Computed values

We ran PBEsol on rhombohedral InGaN2 [R3m, #160] (ε_[0001] = -1.5%, uniaxial) and found that its bulk elastic modulus is 161 GPa.